Simulation summary

M05-2X gives Cs2AgSbCl6 double perovskite (Fm-3m) a computed band gap of 4.58 eV. r2SCAN gives Rb2PbCl4 (C2/m) a computed band gap of 3.74 eV.